Calculated properties

compound  symmetry  case  method  average nearest-neighbor distance ⟨dNN⟩ [Å]  min. Pb–1NN distance [Å]  longest Pb–X distance (X = first-shell neighbor) [Å]
PbGeC2  P-4m2  +2% uniaxial strain along [110], other dimensions held  PBEsol  2.090  2.258  2.258